Computed values

| Crystal | Space group | Method | Result |
|---|---|---|---|
| ordered Zr0.25Ti0.75Te2 | R-3m, #166 | HSE06+D3(BJ) | formation energy from the elements -0.85 eV/atom |
| ordered Cs0.75K0.25F | R3m, #160 | HSE06 | theoretical density 4.028 g/cm3; mean distance to the closest neighbouring atom 2.828 Å; lattice parameter a 8.434 Å; lattice constant c 10.32 Å; mean K-site bond distance (CN = 3) 2.680 Å |